Simulation summary

Compound & Space group & Case & Theory & Remark & Result \\
\hline
Sc2TaNbO8 & C2 & - & MGGAC & - & calculated widest band gap in the vicinity of the Fermi level 4.058 eV; calculated energy gap between occupied and unoccupied states 4.058 eV \\
CaYPd6 & P-6m2 & neutral Ca interstitial (Ca_i), 24-atom cell, from the pure elements & PBEsol & doubtful: the cell, or its vacuum, may be too small for this result & formation energy E_f 3.01 eV \\
Au2In3 & P6_3/mmc & - & r2SCAN+D3(BJ) & - & DOS within ~0.2 eV of EF 0.349 states/eV per atom \\
arsenic (As) & C2/m & - & PBEsol & - & DOS within ~0.4 eV of EF 0.421 states/eV per atom \\
CaTiP2O8 & C2/m & - & DD-r2SCANH & - & calculated widest band gap in the vicinity of the Fermi level 5.668 eV; calculated energy gap between occupied and unoccupied states 5.668 eV \\
CdHgTe2 & P3m1 & - & HSE06 & - & calculated energy band gap 0.56 eV \\
HgIrCl6 & C2 & sheet, 1 layer & BEEF-vdW & - & magnetization M 0.12 μ_B/atom \\
Ba7BiSb2O2 & I4/mmm & neutral H interstitial (H_i), 24-atom cell, from the pure elements & r2SCAN & - & formation energy E_f -0.57 eV \\
CdAg11Al20 & I-4m2 & - & vdW-DF-cx & - & DOS within ~0.4 eV of EF 0.368 states/eV per atom \\
fcc Ir & Fm-3m & Hf substituting for Ir, 1 in 27 & HSE06 & - & DOS within ~0.4 eV of EF 0.655 states/eV per atom \\
MgCdZnSe3(010) surface & Imm2 & 6.2 Å film & r2SCAN & - & surface formation energy 0.47 J m-2 \\
Co2NiPtCu6 & Pm & - & EAM (force field) & - & Hill-averaged shear modulus GH 58.79 GPa; Young's modulus E in the Hill approximation 155.8 GPa; highest Gamma-point phonon wavenumber of the calculated cell 292.1 cm-1; alloy formation enthalpy from the R3m parent compounds CoNiCu3 and CoPtCu3 -14.78 meV per atom; Poisson's ratio (Hill) 0.325; polycrystalline longitudinal sound velocity 4.591 km/s \\
La5Lu3Si8O28 & P1 & - & SG4 & - & calculated energy band gap 4.64 eV \\
Pd5Au & Cmmm & - & PET-OMat-S (machine-learned potential) & - & atomic volume 15.7 Å3/atom \\
Rh2CoAl4 & P4/mmm & neutral Rh-on-Co antisite, 28-atom cell, from the pure elements & HSE06 & doubtful: it includes the strain energy of another functional's geometry & formation energy E_f -1.86 eV \\
SrZrGeO5 & C2/c & neutral Sr vacancy (V_Sr), 32-atom cell, from the pure elements & r2SCAN & - & formation energy E_f 10.48 eV \\
dithallium tritelluride (Tl2Te3) & C2/c & (010) surface plane, 12.9 Å film & r2SCAN & - & mean NN distance 3.072 Å; height difference between the highest and lowest nuclei in the film 11.19 Å; minimum nearest-neighbour distance 2.792 Å \\
Y6N5F(010) surface & C2/m & 10.3 Å film & AM05 & - & work function φ 2.11 eV \\
CaScSb & P4/nmm & neutral Sc vacancy (V_Sc), 24-atom cell, from the pure elements & PET-OMat-S (machine-learned potential) & - & formation energy E_f 0.96 eV \\
NiBiF5 & C2/c & Sn substitutional on Bi (Sn_Bi), 1 in 4 & HSE06 & not the ground state & calculated widest band gap in the vicinity of the Fermi level 1.820 eV; calculated energy gap between occupied and unoccupied states 1.666 eV; total spin magnetic moment of the cell 7 Bohr magnetons; largest on-site spin moment 1.793 Bohr magnetons \\
AuPSe4 & P-1 & Te substituting for Se (site 3 of 4), 1 in 24 & r2SCAN+D4 & doubtful: it includes the strain energy of another functional's geometry & energy of substitution 0.35 eV \\
Zn6STe5 & Pm & neutral antisite S on the Te sublattice (S_Te) (site 1 of 5), 24-atom cell & mBJ & - & calculated widest band gap in the vicinity of the Fermi level 1.935 eV; calculated energy gap between occupied and unoccupied states 1.935 eV \\
Bi3Sb3O3AsS5 & Cm & close pair & r2SCAN+D3(BJ) & - & closest separation of the As atom pair 3.927 Å \\
TiMn2Al & Fm-3m & (110) surface, 4.2 Å film & PET-OMat-S (machine-learned potential) & - & surface formation energy 1.93 J m-2 \\